{"compound": "low-density amorphous InGaZnO4 (5.53 g/cm³)", "system": "O atom (bonded to 1 In, 1 Ga and 1 Zn; 3.18 Å from the defect) at an O vacancy holding two H (charge 0; as two H on metals; the missing O was bonded to 3 In and 1 Ga; nearest metals Ga at 1.9 Å, In at 2.3 Å, In at 2.4 Å, In at 2.8 Å and In at 3.6 Å)", "method": "r2SCAN meta-GGA", "remark": "not checked against measurements; a learned potential made the glass; includes a lasting rearrangement of the glass; with the core hole its sign may differ", "initial-state O 1s core-level binding energy shift relative to the O average in the defect-free film [eV]": -0.34, "initial-state oxygen 1s core-electron binding energy minus that of the same atom without the defect [eV]": -0.14}